Computed values

Task: estimate the ωB97M-V//ωB97X-D3(BJ) result for the gas-phase dissociation TiCl3(OiPr)⁺ → TiCl3⁺ + OiPr (remark: not checked against measurements; the ion is at best metastable).
Answer: fragmentation energy at 0 K 2.94 eV

Q: What does ωB97M-V//ωB97X-D3(BJ) give for the gas-phase dissociation MgCl(OSiMe3)⁺ → Mg(OSiMe3) + Cl⁺ (remark: not checked against measurements)?
A: The fragmentation energy at 0 K is 8.89 eV.

Task: estimate the ωB97M-V//ωB97X-D3(BJ) result for the gas-phase dissociation Se(SiMe3)F⁻ (rearranged) → SeF⁻ + SiMe3 (remark: not checked against measurements).
Answer: fragmentation energy at 0 K 3.21 eV

Task: estimate the ωB97M-V//ωB97X-D3(BJ) result for the gas-phase dissociation Ta(NMe2)5⁺ → Ta(NMe2)4⁺ + NMe2 (remark: not checked against measurements).
Answer: fragmentation energy at 0 K 0.99 eV

Q: What does ωB97M-V//ωB97X-D3(BJ) give for the gas-phase dissociation C2F2⁺ → C2F⁺ + F (parent molecule: difluoroacetylene) (remark: not checked against measurements)?
A: The fragmentation energy at 0 K is 5.50 eV.

Task: estimate the ωB97M-V//ωB97X-D3(BJ) result for the NbF₃(NCO)⁺ + F dissociation pathway of isolated NbF₄(NCO)⁺ (remark: not checked against measurements).
Answer: fragmentation energy at 0 K 2.17 eV

Task: estimate the ωB97M-V//ωB97X-D3(BJ) result for the unimolecular decomposition of gaseous In(NH₂)⁺ to NH₂⁺ and atomic indium (remark: not checked against measurements).
Answer: fragmentation energy at 0 K 6.24 eV

Task: estimate the ωB97M-V//ωB97X-D3(BJ) result for the gas-phase dissociation CF3OCF3⁻ (in loosely held pieces) → CF3O + CF3⁻ (parent molecule: bis(trifluoromethyl) ether) (remark: not checked against measurements).
Answer: fragmentation energy at 0 K 2.90 eV

Q: What does ωB97M-V//ωB97X-D3(BJ) give for the gas-phase dissociation Fe(O2CH)⁻ → Fe⁻ + O2CH (remark: not checked against measurements; unsure, as CCSD(T) disagrees)?
A: The fragmentation energy at 0 K is 4.65 eV.

Q: What does ωB97M-V//ωB97X-D3(BJ) give for the gas-phase dissociation Hf(MeCp)Me⁺ → Hf(MeCp)⁺ + CH3 (remark: not checked against measurements; a ground state's spin is unsure; spin-contaminated)?
A: The fragmentation energy at 0 K is 3.04 eV.

Task: estimate the ωB97M-V//ωB97X-D3(BJ) result for the gas-phase dissociation Si(NCO)⁻ → Si⁻ + NCO (remark: not checked against measurements).
Answer: fragmentation energy at 0 K 4.58 eV

Task: estimate the ωB97M-V//ωB97X-D3(BJ) result for the gas-phase dissociation Co(MeCp)H⁺ (rearranged) → CoH⁺ + MeCp (remark: not checked against measurements).
Answer: fragmentation energy at 0 K 3.93 eV

Task: estimate the ωB97M-V//ωB97X-D3(BJ) result for the gas-phase dissociation Htfac⁻ → CF3C(OH)CHCO⁻ (rearranged) + CH3 (parent molecule: trifluoroacetylacetone (enol)) (remark: not checked against measurements).
Answer: fragmentation energy at 0 K 1.11 eV

Task: estimate the ωB97M-V//ωB97X-D3(BJ) result for the gas-phase dissociation Ru(dmbd)(CO)⁺ → Ru(CO) + dmbd⁺ (dmbd: 2,3-dimethylbutadiene) (remark: not checked against measurements).
Answer: fragmentation energy at 0 K 4.28 eV

Q: What does ωB97M-V//ωB97X-D3(BJ) give for gas-phase fragmentation of the BOBr⁻ anion to BBr⁻ and atomic oxygen (remark: not checked against measurements)?
A: The fragmentation energy at 0 K is 8.55 eV.

Task: estimate the ωB97M-V//ωB97X-D3(BJ) result for gas-phase elimination of an atomic chlorine anion from NClBr₂⁻ to leave NBr₂ (remark: not checked against measurements).
Answer: fragmentation energy at 0 K 0.51 eV

Task: estimate the ωB97M-V//ωB97X-D3(BJ) result for the gas-phase dissociation GaMe(OAc)⁺ → GaMe + OAc⁺ (rearranged) (remark: not checked against measurements).
Answer: fragmentation energy at 0 K 4.39 eV

Task: estimate the ωB97M-V//ωB97X-D3(BJ) result for IrO₂I⁺ → O⁺ + IrOI in the gas phase (remark: not checked against measurements; includes a large, rough spin-orbit shift; a ground state's spin is unsure; spin-contaminated).
Answer: fragmentation energy at 0 K 8.94 eV

Task: estimate the ωB97M-V//ωB97X-D3(BJ) result for the gas-phase dissociation MoO2Cl(OiPr)⁻ → MoO2Cl⁻ + OiPr (remark: not checked against measurements; a ground state's spin is unsure).
Answer: fragmentation energy at 0 K 3.66 eV

Q: What does ωB97M-V//ωB97X-D3(BJ) give for the gas-phase fragmentation of precursor ion Co(SiH₃)(CO)₄⁺ to product ion Co(CO)₄⁺ and neutral SiH₃ (remark: not checked against measurements; far from the other functionals; the double hybrid and the other functionals disagree; a ground state's spin is unsure)?
A: The fragmentation energy at 0 K is 1.70 eV.

Task: estimate the ωB97M-V//ωB97X-D3(BJ) result for the gas-phase dissociation MoCpBr2⁺ → MoCpBr⁺ + Br (remark: not checked against measurements).
Answer: fragmentation energy at 0 K 2.55 eV

Task: estimate the ωB97M-V//ωB97X-D3(BJ) result for the gas-phase dissociation RhF2⁻ → RhF + F⁻ (remark: not checked against measurements).
Answer: fragmentation energy at 0 K 3.48 eV

Q: What does ωB97M-V//ωB97X-D3(BJ) give for the gas-phase dissociation Sn(SH)⁺ → Sn⁺ + SH (remark: not checked against measurements)?
A: The fragmentation energy at 0 K is 3.00 eV.

Q: What does ωB97M-V//ωB97X-D3(BJ) give for the gas-phase dissociation TiCp(OH)3⁺ → TiCp(OH)2 + OH⁺ (remark: not checked against measurements)?
A: The fragmentation energy at 0 K is 8.52 eV.